{"compound": "GaInSTe", "space_group": "#160", "system": "isolated sheet, 1 layer", "method": "HISS", "CBM effective mass [m0]": 0.20}